With PBEsol, we obtain for a neutral O interstitial in WO3 in P4/nmm (32-atom cell) a maximum atomic displacement in the host lattice of 0.038 angstrom.
Calculations on a neutral C interstitial in Nb3S4 in P63/m (28-atom cell) with PBE yield a maximum atomic displacement in the host lattice of 0.925 angstrom.
Calculations on In_i^× in Al2 As3 In1 in P3m1 (supercell size: 54 atoms) with PBEsol yield a maximum atomic displacement in the host lattice of 0.342 angstrom.
Calculations on a neutral O interstitial in TaNbO5 in Pmc21 (28-atom cell) with PBEsol yield a maximum atomic displacement in the host lattice of 0.493 angstrom.
Calculations on F_i^× in Se2 Te2 Ti1 W1 in P-6m2 (supercell size: 24 atoms) with rev-vdW-DF2 yield a maximum atomic displacement in the host lattice of 0.259 angstrom.
With r2SCAN, we obtain for Cu_i^× in Ge1 Mg2 O6 Ti1 in R3 (supercell size: 40 atoms) a maximum atomic displacement in the host lattice of 0.299 angstrom.
Calculations on Ni_i^× in H2 Ni1 O5 S1 in C2/c (supercell size: 36 atoms) with PBE yield a maximum atomic displacement in the host lattice of 0.223 angstrom.
With r2SCAN+D3(BJ), we obtain for Se_i^× in ordered GaTe0.5Se0.5 in P-6m2 (supercell size: 32 atoms) a maximum atomic displacement in the host lattice of 0.880 angstrom.
With rev-vdW-DF2, we obtain for Li_i^× in Mo1 Se2 Te2 W1 in P-6m2 (supercell size: 24 atoms) a maximum atomic displacement in the host lattice of 0.104 angstrom.
With PBE, we obtain for N_i^× in B2 TiRu in Pm-3m (supercell size: 32 atoms) a maximum atomic displacement in the host lattice of 0.377 angstrom.
Calculations on O_i^× in Si2 Ta1 Ti1 in R-3m (supercell size: 28 atoms) with PBEsol yield a maximum atomic displacement in the host lattice of 0.208 angstrom.
With PBEsol, we obtain for Al_i^× in Al1 C2 V1 in R3m (supercell size: 28 atoms) a maximum atomic displacement in the host lattice of 0.206 angstrom.
Calculations on H_i^× in anti-CdI2-type Ta2C (supercell size: 27 atoms) with PBEsol yield a maximum atomic displacement in the host lattice of 0.071 angstrom.
Calculations on F_i^× in α-BeBr2 (supercell size: 30 atoms) with r2SCAN+D3(BJ) yield a maximum atomic displacement in the host lattice of 0.954 angstrom.
With LDA, we obtain for a neutral O interstitial in Cu in Fm-3m (27-atom cell) a maximum atomic displacement in the host lattice of 0.156 angstrom.
Calculations on a neutral N interstitial in Hf3Ge2 in P4/mbm (30-atom cell) with r2SCAN yield a maximum atomic displacement in the host lattice of 0.208 angstrom.